With PBEsol, we obtain for wurtzite cadmium(II) oxide (space group P6_3mc, No. 186) a density of 6.543 g/cm³, a mean distance to the nearest neighbour of 2.192 Å, a lattice constant a of 3.638 Å, a lattice constant c of 5.687 Å and a mean distance from the Cd site to its 4 nearest neighbours of 2.198 Å. As measured, CdO (Fm-3m) has a density of 8.1 g/cm³ (298 K). With PBE, we obtain for NiHfO3 (space group R-3) (spins alternating (10-10) planes) a density of 8.278 g/cm³ and a mean distance to the nearest neighbour of 2.046 Å.